Computed values

Within HSE06 (relaxed in HSE06), oxygen vacancy (V_O) in amorphous tin zinc oxide with Sn:Zn = 1:1 (remark: a learned potential made the glass; probably too shallow; leaves out levels buried in the valence band; some of its traps are shallow in r2SCAN, and may ionise in a larger cell) is found to have a standard deviation over sites of the occupied Kohn-Sham defect level, charge 0 of 0.40 eV.